Calculated properties

Formula & Case & Functional & Remark & Ga 2p3/2 core ionization energy (relative to the vacuum level of the surface with no adsorbate, calibrated using one experimental peak) [eV] \\
\hline
bare β-Ga2O3(010) & surface Ga atom (bonded to 5 O; 1.7 Å below the adsorbate-free surface's top heavy atom) beside reacted ZnEt2 (split into C2H5Zn (on Ga and O) and C2H5 (on Ga)), coverage 0.73 per nm² & HSE06 ΔSCF on r²SCAN+rVV10 geometries & its lab check passed, but had no case like this; the surface is metastable, as it has a lower form; its calibration, in a metal, may not carry over; other products may be lower & 1123.67 \\